Crystal, Method, Formation energy [eV per atom]
filled skutterudite CeOs4P12, BEEF-vdW, -0.6